{"compound": "LaCr₃Ti₄O₁₂ (lanthanum chromium titanium oxide)", "space_group": "Im3̄", "method": "r2SCAN+U", "R(450 nm) [%]": 15, "R(550 nm) [%]": 20, "R(633 nm) [%]": 20, "R(650 nm) [%]": 19}
{"compound": "Ba₂Cu₂AsP", "space_group": "P6̄m2", "method": "r²SCAN", "R(450 nm) [%]": 38, "R(550 nm) [%]": 42, "R(633 nm) [%]": 43, "R(650 nm) [%]": 42}
{"compound": "intermetallic Sr₂PtAgAl₄", "space_group": "Amm2", "method": "r²SCAN", "R(450 nm) [%]": 47, "R(550 nm) [%]": 44, "R(633 nm) [%]": 50, "R(650 nm) [%]": 53}
{"compound": "intermetallic Sr₂PdAl₇", "space_group": "P4̄m2", "method": "r²SCAN", "R(450 nm) [%]": 59, "R(550 nm) [%]": 59, "R(633 nm) [%]": 59, "R(650 nm) [%]": 59}
{"compound": "intermetallic La₈PdAg₂", "space_group": "C2/m", "method": "r²SCAN", "R(450 nm) [%]": 58, "R(550 nm) [%]": 67, "R(633 nm) [%]": 69, "R(650 nm) [%]": 68}
{"compound": "Zr3Pd4P3", "space_group": "Pnma", "method": "r²SCAN", "R(450 nm) [%]": 50, "R(550 nm) [%]": 51, "R(633 nm) [%]": 51, "R(650 nm) [%]": 51}
{"compound": "intermetallic Ta₂WMn", "space_group": "Pmma", "method": "r²SCAN", "R(450 nm) [%]": 57, "R(550 nm) [%]": 57, "R(633 nm) [%]": 55, "R(650 nm) [%]": 55}
{"compound": "BiAlSe₂ (bismuth aluminum selenide)", "space_group": "C2/c", "method": "r2SCAN+rVV10", "R(450 nm) [%]": 38, "R(550 nm) [%]": 41, "R(633 nm) [%]": 33, "R(650 nm) [%]": 33}
{"compound": "intermetallic CaAg₄Au", "space_group": "F4̄3m", "method": "r²SCAN", "R(450 nm) [%]": 57, "R(550 nm) [%]": 67, "R(633 nm) [%]": 74, "R(650 nm) [%]": 75}
{"compound": "intermetallic Zr₂NiIr", "space_group": "Pmn2₁", "method": "r²SCAN", "R(450 nm) [%]": 50, "R(550 nm) [%]": 56, "R(633 nm) [%]": 56, "R(650 nm) [%]": 56}
{"compound": "Pd6Pt5Cu", "space_group": "Cmmm", "method": "r²SCAN", "R(450 nm) [%]": 68, "R(550 nm) [%]": 73, "R(633 nm) [%]": 77, "R(650 nm) [%]": 77}
{"compound": "intermetallic MoFeRhPt", "space_group": "I4̄m2", "method": "r²SCAN", "R(450 nm) [%]": 62, "R(550 nm) [%]": 61, "R(633 nm) [%]": 61, "R(650 nm) [%]": 61}
{"compound": "FeNi4Cu3", "space_group": "I4/mmm", "method": "r²SCAN", "R(450 nm) [%]": 62, "R(550 nm) [%]": 65, "R(633 nm) [%]": 67, "R(650 nm) [%]": 67}
{"compound": "intermetallic YZnIn", "space_group": "Imm2", "method": "r²SCAN", "R(450 nm) [%]": 45, "R(550 nm) [%]": 49, "R(633 nm) [%]": 51, "R(650 nm) [%]": 52}
{"compound": "Mo3SnN", "space_group": "Pm-3m", "method": "r²SCAN", "R(450 nm) [%]": 62, "R(550 nm) [%]": 62, "R(633 nm) [%]": 67, "R(650 nm) [%]": 67}
{"compound": "intermetallic FeCo₈", "space_group": "I4/mmm", "method": "r²SCAN", "R(450 nm) [%]": 55, "R(550 nm) [%]": 63, "R(633 nm) [%]": 65, "R(650 nm) [%]": 65}
{"compound": "Y4AuTeSe2", "space_group": "P2/m", "method": "r2SCAN+rVV10", "R(450 nm) [%]": 28, "R(550 nm) [%]": 36, "R(633 nm) [%]": 40, "R(650 nm) [%]": 40}
{"compound": "Sr₄Ta₃O₁₀ (strontium tantalum oxide)", "space_group": "I4/mmm", "method": "r²SCAN", "R(450 nm) [%]": 1, "R(550 nm) [%]": 15, "R(633 nm) [%]": 60, "R(650 nm) [%]": 61}
{"compound": "intermetallic ZrTiPt₆", "space_group": "P6₃/mmc", "method": "r²SCAN", "R(450 nm) [%]": 62, "R(550 nm) [%]": 60, "R(633 nm) [%]": 58, "R(650 nm) [%]": 57}
{"compound": "Zr₂NiP (zirconium nickel phosphide)", "space_group": "P2₁/m", "method": "r²SCAN", "R(450 nm) [%]": 45, "R(550 nm) [%]": 42, "R(633 nm) [%]": 46, "R(650 nm) [%]": 47}
{"compound": "intermetallic LaYNi₂", "space_group": "Pmc2₁", "method": "r²SCAN", "R(450 nm) [%]": 55, "R(550 nm) [%]": 55, "R(633 nm) [%]": 55, "R(650 nm) [%]": 55}
{"compound": "intermetallic Ca₂MgIn₅", "space_group": "I4/mmm", "method": "r²SCAN", "R(450 nm) [%]": 79, "R(550 nm) [%]": 82, "R(633 nm) [%]": 82, "R(650 nm) [%]": 82}
{"compound": "intermetallic W₂Cr", "space_group": "Cmcm", "method": "r²SCAN", "R(450 nm) [%]": 58, "R(550 nm) [%]": 57, "R(633 nm) [%]": 58, "R(650 nm) [%]": 58}
{"compound": "intermetallic Nb₃Rh₂Ir₃", "space_group": "Pmmm", "method": "r²SCAN", "R(450 nm) [%]": 62, "R(550 nm) [%]": 62, "R(633 nm) [%]": 61, "R(650 nm) [%]": 61}